{"compound": "Nb adatom on Al/Nb-terminated D022 Al3Nb(112)", "system": "bulk-truncated surface", "method": "r²SCAN", "remark": "this method missed its lab check on pure metals' adatoms; its lowest form is Nb on Al's site plus Al adatom; a lower path may exist; uses lower magnetic states in which it wasn't relaxed", "E_m∥, migration barrier in the [11-1] direction [eV]": 1.36, "ΔE_f + ΔE_m for diffusive transport along [11-1], stoichiometric crystal at 300 °C [eV]": 3.69, "diffusion barrier along [11-1] measured from the lowest-energy metastable state on the pathway [eV]": 0.54, "migration energy barrier transverse to [11-1] [eV]": 1.43, "total activation energy of diffusion (E_form + E_mig), direction perpendicular to [11-1], stoichiometric crystal at 300 °C [eV]": 3.76, "saddle-point energy for migration across [11-1] relative to the path's lowest metastable state [eV]": 0.49}
{"compound": "gas-phase dissociative ionization e⁻ + MoO2(NMe2) → MoO(NMe2)⁺ + O + 2 e⁻", "method": "PBE0-D3(BJ)//ωB97X-D3(BJ)", "remark": "not checked against measurements", "thermochemical onset at 0 K [eV]": 13.62}
{"compound": "amorphous InGaZnO4 (cooled at 270 K/ps)", "system": "Zn atom (bonded to 4 O at 1.88 to 2.07 Å), defect-free, quenched sample 4", "method": "r²SCAN", "remark": "such values missed their lab check; a learned potential made the glass", "⁶⁷Zn NQCC (C_Q) [MHz]": -25.4, "η_Q": 0.34}
{"compound": "initially bare bixbyite In2O3(111), after adsorbing 0.6 HF per nm²", "system": "1.78 nm² cell", "method": "r²SCAN+rVV10", "average Bader charge on added F atoms coordinated to 2 In [e]": -0.79, "mean F-In bond distance for added F coordinated to 2 In [Å]": 2.257}
{"compound": "hydroxylated monoclinic ZrO2(001) with 7.5×10¹⁴ cm⁻² bridging OH groups", "system": "reaction O-HfCl3* + H2O → O-HfCl2(OH)* + HCl (co-reactant's ligand exchange; following O-H* + HfCl4 → O-HfCl3* + HCl; the grafted Hf is bonded to two O and one OH of the surface), cell cross-section 1.07 nm² parallel to the surface", "method": "transition-state theory on RPBE//r²SCAN+rVV10", "remark": "r2SCAN+rVV10 missed its lab check on barriers; a higher saddle may lie on the way; a lower path may exist; other bonds change too; the barrier may be largely the molecule's release from another site; the products lie above the transition state", "log10 of the reaction rate per free site in s⁻¹ from the gas at 1 Torr and 200 °C": -8.1, "log10 of the reaction rate per free site in s⁻¹ from the gas at 1 Torr and 300 °C": -6.6, "log10 of the reaction rate per free site in s⁻¹ from the gas at 1 Torr and 400 °C": -5.5, "log k (base 10, s⁻¹) referenced to the adsorbed state, T = 100 °C": -4.6, "log k (base 10, s⁻¹) referenced to the adsorbed state, T = 200 °C": -1.1, "log k (base 10, s⁻¹) referenced to the adsorbed state, T = 300 °C": 1.2}
{"compound": "gas-phase ion-pair formation e⁻ + MoCp2Cl → MoCp2⁺ + Cl⁻ + e⁻", "method": "B2GP-PLYP-D3(BJ)//ωB97X-D3(BJ)", "remark": "not checked against measurements", "thermochemical onset at 0 K [eV]": 6.03}
{"compound": "a free-standing (110) film of 8 cation layers cut from cubic (fluorite, Fm-3m) CeO2", "system": "bare", "method": "r²SCAN+rVV10", "remark": "not checked against measurements", "specific surface energy (mean of both faces) [J/m2]": 1.4, "energy relative to the bulk cubic (fluorite, Fm-3m) phase [meV per cation]": 466.2, "absolute electrostatic potential energy difference between the vacuum regions on either side of the slab [eV]": 0.00}
{"compound": "initially bare GaAs(110) surface at HF coverage of 4.4 nm⁻²", "system": "simulation cell with a 1.35 nm² cross-section parallel to the surface", "method": "r²SCAN+rVV10", "remark": "this method missed its lab check on level shifts", "shift of the vacuum level from the unmodified surface, relative to the potential deep in the slab [eV]": 1.02}
{"compound": "Si(100)-(2×1), with one NH2 and one H on each dimer, and every NH2 on the same side of the row", "system": "band of the antisymmetric N-H stretch of weakly hydrogen-bonded NH2 bonded to Si (one mode per cell) at the reacting site after the step N-H* + MoO2Cl2 → N-MoO2Cl* + HCl, 1.2 nm² cell", "method": "r²SCAN+rVV10", "remark": "the product may have lower forms; rough for a hydrogen-bonded group", "fundamental frequency in the Morse oscillator model [cm⁻¹]": 3450}
{"compound": "BHN(CH3)2* fragmentation step giving N(CH3)2* + BH* on an W(110) slab", "method": "r²SCAN+rVV10//rev-vdW-DF2", "remark": "the same calculation in rev-vdW-DF2 missed its lab check", "E_a from the adsorbed reactant [eV]": 1.30}
{"compound": "Ge", "space_group": "Fd-3m", "system": "in shear on (001) along [100], other stresses relaxed", "method": "r²SCAN", "d(Ge–Ge) (most elongated Ge–Ge bond, shear strain γ = 17.5%) [Å]": 2.543, "d(Ge–Ge) (most elongated Ge–Ge bond, shear strain γ = 21%) [Å]": 2.557, "d(Ge–Ge) (most elongated Ge–Ge bond, shear strain γ = 23.6%) [Å]": 2.564, "d(Ge–Ge) (most elongated Ge–Ge bond, shear strain γ = 24.5%) [Å]": 2.565, "d(Ge–Ge) (most elongated Ge–Ge bond, shear strain γ = 26.2%) [Å]": 2.567, "d(Ge–Ge) (most elongated Ge–Ge bond, shear strain γ = 28%) [Å]": 2.567}
{"compound": "the reaction SiH3N(C(CH3)(NCH3))(CH3)* → Me-amd* + SiH3* on Rh(111)", "system": "Me-amd: N,N'-dimethylacetamidinate", "method": "RPBE//rev-vdW-DF2", "remark": "it probably has a faster way to split; only an estimate, as no saddle converged; a reactant or product has no intact minimum", "transition-state energy referenced to the vapor-phase reactant [eV]": 0.30}
{"compound": "non-crystalline Ga-Zn oxide of metal composition Ga:Zn = 1:2", "system": "Zn atom (neighbours O at 1.95, 1.95, 1.97 and 2.02 Å; nearest metal Zn at 2.77 Å; 4.14 Å from the defect) at an O vacancy (charge +1; the missing O was bonded to 1 Ga and 2 Zn; nearest metals Ga at 1.7 Å, Zn at 1.9 Å, Zn at 2.3 Å, Ga at 3.0 Å and Ga at 3.5 Å)", "method": "r²SCAN", "remark": "not checked against measurements; a learned potential made the glass; the isotropic part lacks core polarization; this form is never the stable one in HSE06", "zinc-67 isotropic hyperfine constant [MHz]": 3.9, "⁶⁷Zn HFC tensor principal value of least magnitude [MHz]": 3.3, "principal ⁶⁷Zn HFCC (middle in magnitude) [MHz]": 4.0, "principal ⁶⁷Zn hyperfine coupling constant of largest magnitude [MHz]": 4.4}
{"compound": "vdW heterojunction of 1L SnSe2 on 1L HfSe2 with antiparallel AbC-AcB stacking order", "system": "stacking sequence read from the bottom up, capital letters denote anions, lattice-matched by strain", "method": "HSE06-D3(BJ) on r²SCAN+rVV10 geometries", "remark": "not checked against measurements", "out-of-plane potential difference (top minus bottom, in vacuum) [mV]": 15.2}
{"compound": "loss of one H atom from adsorbed SiHOH to the surface, forming SiOH* and H*, on Si-terminated Mo5Si3(110)", "method": "RPBE//rev-vdW-DF2", "remark": "the barrier may be too low, as DFT didn't follow the whole path", "E_a from the adsorbed reactant [eV]": 0.41}
{"compound": "freestanding (101)-oriented Hf0.5Zr0.5O2 thin film 12 cation layers thick, cut from the ferroelectric orthorhombic Pca2_1 phase", "system": "polar along c, Hf and Zr ordered in alternate layers, positive face carrying 1 extra OH⁻ and negative face 1 extra H⁺ per 37 Å²", "method": "r²SCAN+rVV10", "remark": "not checked against measurements; sensitive to the arrangement of H; the k-mesh can miss a band edge", "electron affinity from the bulk CBM at the positive polar surface [eV]": 1.84, "bulk-based EA of the negatively polarized surface [eV]": 1.41}